Simulation summary

DFT (r2SCAN) gives Hf6In2N (space group No. 164) an E_f of -0.6 eV/atom.
DFT (r2SCAN) gives InO6PdSr2 (space group No. 14) an E_f of -1.9 eV/atom.
DFT (r2SCAN) gives GeRh4Zn3 (space group No. 123) an E_f of -0.6 eV/atom.
DFT (r2SCAN) gives Al3CoHfRh2Zr2 (space group No. 38) an E_f of -0.8 eV/atom.
DFT (r2SCAN) predicts that CrPt6Sc (space group No. 123) has an E_f of -0.7 eV/atom.
DFT (r2SCAN) predicts that CaO5Ti2 (space group No. 63) has an E_f of -3.3 eV/atom.
DFT (r2SCAN) gives Hf2MgO6Rb2 (space group No. 148) an E_f of -3.0 eV/atom.
r²SCAN+rVV10 gives Eu4OCl6 (space group P63mc) an E_f of -2.9 eV/atom.
DFT (r2SCAN) predicts that MgNiSn2 (space group No. 65) has an E_f of -0.1 eV/atom.
DFT (r2SCAN) gives AgLaPdSn2 (space group No. 129) an E_f of -0.7 eV/atom.
DFT (r2SCAN) predicts that YScGe (space group P-62m) has an E_f of -0.9 eV/atom.
r²SCAN+rVV10 predicts that C4H9N3O6 (space group P1) has an E_f of -0.6 eV/atom.
r²SCAN+rVV10 predicts that CrLiP2S7 (space group No. 5) has an E_f of -0.6 eV/atom.
DFT (r2SCAN) predicts that CeZn3 (space group No. 63) has an E_f of -0.3 eV/atom.
DFT (r2SCAN) predicts that LaPdCuGa (space group R3m) has an E_f of -0.6 eV/atom.
r²SCAN+rVV10 predicts that C5H5Br3GaN (space group P21/c) has an E_f of -0.3 eV/atom.
r²SCAN+U+rVV10 predicts that CsFe2GeI8 (space group No. 1) has an E_f of -0.5 eV/atom.
r²SCAN+rVV10 gives C8H9N3O3 (space group P21) an E_f of -0.2 eV/atom.
DFT (r2SCAN) predicts that PdPtS2 (space group No. 53) has an E_f of -0.5 eV/atom.
r²SCAN+rVV10 predicts that La6Ge2SbSe3 (space group C2/m) has an E_f of -1.8 eV/atom.
r²SCAN+U gives F3Fe2O (space group No. 74) an E_f of -2.3 eV/atom.
r²SCAN+rVV10 predicts that Hg2SBrCl (space group C2/m) has an E_f of -0.5 eV/atom.
r²SCAN+U predicts that O12Pu3Rb2Zr (space group No. 148) has an E_f of -2.7 eV/atom.
DFT (r2SCAN) predicts that Au2PdSn (space group No. 123) has an E_f of -0.1 eV/atom.